At the CCSD(T)//ωB97X-D3(BJ) level, the formation of RhH(NH2)Cl(PF3)2 from RhCl(PF3)2 and NH3 by gas-phase oxidative addition (remark: the same calculation in ωB97M-V missed its lab check on transition metals' reaction enthalpies) shows a H(products) − H(reactants) at 298 K of 14.3 kJ mol⁻¹. At the PBE0-D3(BJ)//ωB97X-D3(BJ) level, the gas-phase reaction Ru(C2H5)Cp(CO)2 + SiCl(OSiH3)3 → RuCpCl(CO)2 + Si(OSiH3)3(CH2CH3) (second reactant: a molecular model of a chloride; surface modeled: silica) (remark: not checked against measurements) shows a H(products) − H(reactants) at 298 K of 0.0 kJ mol⁻¹.